First-principles data

At the r2SCAN level, Pd3Ti2Sc [Cmmm] shows a (ρλ)_max (worst transport axis) of 13.5 ×10⁻¹⁶ Ω m² and a transport spin polarization of -4 %.
According to r2SCAN+U+rVV10 shifted to the HSE06 gap, TiAl2Br8 [C2/c] has a static refractive index n(0) of 1.83, a high-frequency dielectric constant ε∞ of 3.35, a n(589 nm) of 1.87, a Δn(λ → ∞) of 0.036, a birefringence at a wavelength of 589 nm of 0.042 and a V-number of 32.
At the r2SCAN level, Zn2RuY2 [Immm] shows a shortest Zn–Zn bond length of 2.38 Å, a dNN(Ru–Zn) of 2.64 Å and a dNN(Y–Ru) of 2.91 Å.
At the r2SCAN level, Au4Cu5 [I4/mmm] shows a calculated Eg (with SOC) of 0.00 eV.
According to r2SCAN, Ru2YLa3 [C2/m] has an imaginary part of the dielectric constant due to interband transitions at 0.5 eV of 42, an imaginary part of the dielectric constant due to interband transitions at 0.75 eV of 24, an imaginary part of the dielectric constant due to interband transitions at 1 eV of 17, an imaginary part of the dielectric constant due to interband transitions at 1.25 eV of 17, an imaginary part of the dielectric constant due to interband transitions at 1.5 eV of 16 and an imaginary part of the dielectric constant due to interband transitions at 2 eV of 18.
According to r2SCAN, Yb(CH3ON)2(HCO2)3 [C2] has an electron DOS effective mass of 13 mₑ, a Nc at 300 K of 1.2e+21 cm^-3, an energy distance to the next-lowest conduction band with the same spin orientation of 4.10 eV, an opposite-spin CB edge relative to the overall CB minimum of 4.13 eV, a hole eff. mass of 7.3 mₑ and a density-of-states mass md* for holes of 4.8 mₑ.
At the r2SCAN level, Rh2YSi2 [I4/mmm] shows a Fermi-level density of states of 0.45 per eV per atom.
According to r2SCAN, Dy2Pd2In [P4/mbm] has a Fermi-level density of states of 0.50 per eV per atom.
According to r2SCAN, AuRhMg4 [C2/m] has a dNN(Mg–Rh) of 2.69 Å and a dNN(Mg–Au) of 2.78 Å.
According to r2SCAN+rVV10 shifted to the HSE06 gap, ZnMgSe2 [R3m] has a no(589 nm) of 2.41 and an index of refraction along c at a wavelength of 589 nm of 2.37.
At the r2SCAN level, PtBiF7 [P21/c] shows an energy separation between the two highest valence bands of 0.00 eV.
At the r2SCAN level, MgO [P63/mmc] shows an average Bader volume per Mg atom of 4.5 Å3 and an average Bader volume per O atom of 14.2 Å3.
At the r2SCAN level, AuBe5-type Ni5Zr [F-43m] shows a shortest Ni–Ni bond length of 2.32 Å and a dNN(Zr–Ni) of 2.76 Å.
At the r2SCAN level, FeZr3Sc3Te2 [P-62m] shows a magnitude of the spin contribution to the iron magnetic moment in the presence of SOC of 2.26 μ_B.
At the r2SCAN level, Ba2SrGe6 [Immm] shows a real part of the dielectric function at 633 nm of 12 and a dielectric loss factor ε″ at 633 nm wavelength of 12.
At the r2SCAN level, CuCaGe [Pnma] shows a Fermi-level density of states of 0.28 per eV per atom.